DFT results

HSE06 predicts that As substituting for Te (next to 2 Hg and 2 Zn) in HgZn3Te4 (Pmm2) (1 in 16) (remark: doubtful: it includes the strain energy of another functional's geometry) has an energy of substitution of 1.45 eV.